[r²SCAN+rVV10] clean (1-102) face of α-phase Al2O3, etch step CHF3(g) → CHF2 (on 1 Al and 1 O) + F (on 1 Al) (CHF3 breaking its C-F bond), lateral cell size: 1.22 nm² (remark: not checked against measurements): activation energy from the adsorbed state = 1.42 eV, ETS (relative to separated reactants) = 0.59 eV, reverse barrier height = 2.48 eV, overall energy barrier (largest rise from any state to a later one) = 1.42 eV
[r²SCAN+rVV10] 2×1 reconstruction of the clean Si(001) surface, reaction AsH2C(CH3)3(g) → AsHC(CH3)3* + H* (dissociative adsorption) at neighbouring atoms of two dimers in one row (bare Si and bare Si), 2.36 nm² simulation cell (remark: this method missed its lab check on barriers; the path was followed in a higher electronic state): activation energy from the adsorbed state = 0.41 eV
[ωB97M-V//r²SCAN+rVV10] H-precovered 4H-SiC(0001) surface with bilayer steps, bare only where the reaction needs open sites, reaction GeH4(g) → GeH3* + H* (dissociative adsorption) at two neighbouring atoms of a step's edge (bare C and bare C), 2.62 nm² simulation cell (remark: r2SCAN+rVV10 missed its lab check on barriers; a spin crossing wasn't calculated; its electronic state is in doubt; the saddle covers only part of the step): activation energy from the adsorbed state = 0.21 eV, TS energy vs. separated reactants = -0.08 eV, activation energy of the reverse reaction = 4.06 eV, overall energy barrier (largest rise from any state to a later one) = 0.21 eV
[rev-vdW-DF2//r²SCAN+rVV10] alpha-cristobalite SiO2 (101) surface, single silanol coverage 4.9 /nm², reaction O-Ni(C5H5)* + N2H4 → O-Ni(NHNH2)* + CpH (co-reactant's ligand exchange; following O-H* + NiCp2 → O-Ni(C5H5)* + CpH; the grafted Ni is bonded to one O of the surface), 1.63 nm² simulation cell (remark: r2SCAN+rVV10 missed its lab check on barriers): activation energy from the adsorbed state = 1.74 eV, TS energy vs. separated reactants = 0.69 eV, reverse activation barrier measured from the adsorbed final state = 0.18 eV, overall energy barrier including desorption (largest rise from any state to a later one) = 1.74 eV
[HSE06-D3(BJ)//r²SCAN+rVV10] MgF2(110), ligand transfer F* + Ga(NMe2)3 → NMe2* + GaF(NMe2)2, which hands NMe2 to a top Mg atom (originally bonded to 5 F), 1.58 nm² cell (remark: r2SCAN+rVV10 missed its lab check on barriers; a higher saddle may lie on the way; a lower path may exist): activation energy from the adsorbed state = 1.90 eV, ETS relative to the separated reactants = -0.30 eV, reverse reaction barrier with the products still adsorbed = 0.18 eV, overall barrier including desorption (largest rise from any state to a later one) = 3.91 eV
[rev-vdW-DF2//r²SCAN+rVV10] clean W(110), reaction Me* → CH2* + H* (ligand's decomposition on a metal; following CH4 → Me* + H), 1.13 nm² simulation cell: barrier height = 0.57 eV, activation energy of the reverse reaction = 0.87 eV
[rev-vdW-DF2//r²SCAN+rVV10] 6-coordinate surface site on α-AlF3(01-12), ligand transfer F* + SiHCl(CH3)2 → H* + SiFCl(CH3)2, which hands H to a top Al atom (originally bonded to 6 F), in-plane supercell area: 1.92 nm2 (remark: r2SCAN+rVV10 missed its lab check on barriers; a higher saddle may lie on the way; a lower path may exist; the barrier may be largely the molecule's release from another site): activation energy from the adsorbed state = 0.94 eV, ETS relative to the separated reactants = 0.01 eV, reverse reaction barrier with the products still adsorbed = 0.81 eV, overall barrier including desorption (largest rise from any state to a later one) = 1.36 eV
[HSE06-D3(BJ)//r²SCAN+rVV10] (10-10) face of AlN with all outermost Al singly NH2-terminated and all outermost N singly H-terminated, reaction N-AlMeCl* + NH2 → N-AlMe(NH2)* + Cl (ligand's substitution by a radical; following N-H* + AlMe2Cl → N-AlMeCl* + CH4; the grafted Al is bonded to one N and one NH2 of the surface), computational cell spanning 0.93 nm^2 (remark: not checked against measurements): activation energy from the adsorbed state = 0.73 eV, energy of the transition state with respect to the infinitely separated reactants = 0.53 eV, E(TS) − E(adsorbed products) = 1.00 eV, overall energy barrier including desorption (largest rise from any state to a subsequent one) = 1.28 eV
[HSE06-D3(BJ)//r²SCAN+rVV10 with a ωB97M-V cluster correction] Si0.5Ge0.5(100), with OH on each dimer's Si and H on its Ge, on alternate sides of the row, etch step (*GeH)(*Si)2Si(OH) + HF(g) + HF(g) → (*GeH)(*Si)2SiF + HF(g) + H2O(g) (HF replacing OH, with a second HF as the proton's relay), at the Si that starts bonded to O at 1.66, Si at 2.35, Si at 2.36 and Ge at 2.47 Å, whose 1.66 Å bond breaks, 1.22 nm² cell (remark: r2SCAN+rVV10 missed its lab check on barriers; one random arrangement of the alloy): activation energy from the adsorbed state = 1.01 eV, ETS (relative to separated reactants) = -0.31 eV, E(TS) − E(adsorbed products) = 0.85 eV, overall energy barrier (largest increase from any state to a subsequent one, including desorption) = 1.01 eV
[HSE06-D3(BJ)//r²SCAN+rVV10 with a CCSD(T) cluster correction] β-Si3N4(0001) with 6.0 NH2 and 6.0 NH per nm², reaction N-H* + GeMe4 → N-GeMe3* + CH4 (first ligand exchange), 1.50 nm² cell (remark: r2SCAN+rVV10 missed its lab check on barriers): activation energy from the adsorbed state = 2.63 eV, energy of the transition state with respect to the infinitely separated reactants = 2.15 eV, E(TS) − E(adsorbed products) = 3.03 eV, overall energy barrier including desorption (largest rise from any state to a subsequent one) = 2.63 eV
[r²SCAN+rVV10] F/H-terminated GaN(10-10) (one F per surface Ga, one H per surface N), etch step *GaF + HCl(g) → *GaF-Cl + H (on 1 N) (HCl splitting its H-Cl bond), lateral cell size: 0.99 nm² (remark: not checked against measurements): activation energy from the adsorbed state = 2.45 eV, ETS (relative to separated reactants) = 1.96 eV, reverse barrier height = 1.78 eV
[ωB97M-V//r²SCAN+rVV10] hydroxylated β-Ga2O3 substrate, (010) face, OH site density 5.8 nm^-2 (terminal) and 5.8 nm^-2 (bridging), reaction OH* + H2O2 → OOH* + H2O (surface group's replacement), 1.37 nm² simulation cell (remark: not checked against measurements): activation energy from the adsorbed state = 0.50 eV, TS energy vs. separated reactants = -0.50 eV, reverse activation barrier measured from the adsorbed final state = 0.32 eV